- MnIr(101) on a Ca2Sn(100) substrate, fit 2: r2SCAN+rVV10 shortest interfacial contact distance 2.61 Å, interfacial dipole shift 2.72 eV
- CuPd(110)/NaTaO3(001) (orthorhombic perovskite type): r2SCAN+rVV10 separation between the metal and substrate slabs 1.92 Å
- Ba3Au on an a-Al2O3 substrate: r²SCAN (remark: a learned potential made the glass; this method failed a lab check: effective work function on HfO₂) effective work function 3.23 eV
- P63/mmc Pm(0001) on Im-3m Fe(110): r2SCAN+rVV10 work of separation per unit area 3.29 J m-2, shortest interfacial contact distance 2.68 Å, Φ(Pm) − Φ(Fe) -1.66 eV
- R-3m CdCl2(0001) on R-3m MgAl2Se4(0001): r2SCAN+rVV10 work of separation per unit area 0.216 J m-2, shortest interfacial contact distance 3.81 Å, interfacial dipole shift -0.0472 eV
- AuZn(110) contact to InGaSb2(100) [zincblende (110)]: r2SCAN+rVV10 with HSE06 band edges (remark: this method failed a lab check: a barrier's change between two metals on one substrate) Schottky barrier height for electrons -0.0493 eV, Schottky barrier height for holes 0.162 eV
- ZrGeO4(001) on a GaGeTe(0001) substrate: r2SCAN+rVV10 work of separation per unit area 0.289 J m-2, shortest interfacial contact distance 3.35 Å, interfacial dipole shift 0.0626 eV
- KrF2(112)/CsCl(100) heterojunction: r2SCAN+rVV10 with HSE06 band edges VBM of KrF2 relative to CsCl -2.31 eV, CBM of KrF2 relative to CsCl -4.26 eV
- Pt(111) on a Na3As(0001) substrate, fit 2: r2SCAN+rVV10 shortest interfacial contact distance 2.53 Å, interfacial dipole shift 3.58 eV
- Ba2CuScO4 (P4/mmm, No. 123): TASK calculated offset of the lowest direct gap above the band gap from the TASK meta-GGA 0.06 eV
- Er on AlAs(001): r2SCAN with HSE06 band edges (remark: this method failed a lab check: a barrier's change between two contacts on one III–V crystal; this method failed a lab check: a barrier's change between two nitrides or other such compounds on Si or Ge; 4f levels left out) Schottky barrier height for electrons 0.254 eV, Schottky barrier height for holes 1.74 eV
- Cu3Sn(100) on a Pt(111) substrate: r2SCAN+rVV10 work of separation per unit area 4.02 J m-2, shortest interfacial contact distance 2.62 Å, Φ(Cu3Sn) − Φ(Pt) -1.11 eV